First-principles data

Sr2IrAuIn4 in Amm2, neutral Au-on-Ir antisite, 32-atom cell, from the pure elements by r²SCAN => defect formation enthalpy ΔH$_f$ -0.47 eV
AuBa$_2$ in I4/mcm, neutral barium vacancy ($\mathrm{V_{Ba}}$), 24-atom cell, Ba-rich by HSE06 (remark: doubtful: it includes the strain energy of another functional's geometry) => defect formation enthalpy ΔH$_f$ 0.77 eV
Ru4Al3B2 in P4/mmm, neutral Al-on-B antisite, 36-atom cell, from the pure elements by r2SCAN+SOC (remark: doubtful: it includes the strain energy of another functional's geometry) => defect formation enthalpy ΔH$_f$ 1.53 eV
La$_6$Ge$_3$I$_5$ in P-1, neutral lanthanum vacancy ($\mathrm{V_{La}}$) (next to 4 Ge and 2 I), 28-atom cell, from the pure elements by r²SCAN => defect formation enthalpy ΔH$_f$ 4.68 eV